DFT results

interstitial hydrogen near the Si2N2O/Si(001) heterointerface (5.6 Å into the Si from interface 1, bonded to 2 Si at charge +1, bonded to 1 Si at charge -1) was studied in HSE06 (remark: one site in one model; a metastable level; this method missed its lab check), where its optical (vertical) transition level ε_opt(0→+1) above the valence band edge of Si equals 0.86 eV, its reorganisation energy released in charge state +1 after vertical charge transition from 0 equals 0.09 eV and its 1D configuration coordinate offset ΔQ, charge states +1/0 equals 1.0 amu^½ Å.

interstitial hydrogen near the SiO2/Si(001) heterointerface (0.5 Å into the Si from interface 1, bonded to 1 O at charge +1, bonded to 1 Si at charge -1) was studied in HSE06 (remark: one site in one model; its depth differs with its charge; this method missed its lab check; includes rebonding), where its optical (vertical) transition level ε_opt(0→+1) above the valence band edge of Si equals 0.06 eV, its reorganisation energy released in charge state +1 after vertical charge transition from 0 equals 0.60 eV and its 1D configuration coordinate offset ΔQ, charge states +1/0 equals 7.8 amu^½ Å.

a Si vacancy near the interface of Al2O3 on Si(001) (4.6 Å into the Si from interface 2, the lower (001) face of Si against Al2O3, at a site bonded to 4 Si) was studied in HSE06 (remark: one site in one model; one charge is only metastable; a nearby site is lower; a lower state of another sort isn't counted; not converged with the cell's size; this method missed its lab check), where its optical (vertical) transition level ε_opt(-3→-2) above the valence band edge of Si equals 1.42 eV, its reorganisation energy released in charge state -2 after vertical charge transition from -3 equals 0.06 eV and its 1D configuration coordinate offset ΔQ, charge states -2/-3 equals 1.7 amu^½ Å.

Within HSE06, a missing Si atom close to the HfSiO4/Si(001) heterointerface (8.6 Å into the Si from interface 1, the upper (001) face of Si against HfSiO4, at a site bonded to 4 Si) (remark: one site in one model; the defect moves or rebonds away from this site; not converged with the cell's size; this method missed its lab check; includes rebonding) is found to have an optical (vertical) transition level ε_opt(-1→-2) above the valence band edge of Si of 1.34 eV, a reorganisation energy released in charge state -2 after vertical charge transition from -1 of 0.32 eV, an optical (vertical) transition level ε_opt(-2→-1) above the valence band edge of Si of 0.78 eV, a reorganisation energy released in charge state -1 after vertical charge transition from -2 of 0.24 eV and a 1D configuration coordinate offset ΔQ, charge states -1/-2 of 3.5 amu^½ Å.

Within HSE06, interstitial oxygen near the HfO2/Si(001) heterointerface (0.9 Å into the amorphous HfO2 from interface 2, the lower (001) face of Si against HfO2, bonded to 1 Hf + 1 Si at charge 0, bonded to 1 Hf + 1 Si at charge -2) (remark: one site in one model; a metastable level; its rebonding leaves an atom further out short of a bond; this method missed its lab check; includes rebonding) is found to have an optical (vertical) transition level ε_opt(-2→-1) above the valence band edge of Si of -0.18 eV, a reorganisation energy released in charge state -1 after vertical charge transition from -2 of 0.36 eV and a 1D configuration coordinate offset ΔQ, charge states -1/-2 of 19.1 amu^½ Å.